r²SCAN predicts that Ca1 Cu2 Ge2 (space group I4/mmm) has a daylight transmittance at a film thickness of 10 nm of 42 %, a reflectance difference between polarizations at 800 nm of 19 points and a plasma frequency anisotropy ω$_{p}$,mid/ω$_{p}$,max along the principal axes of 0.79.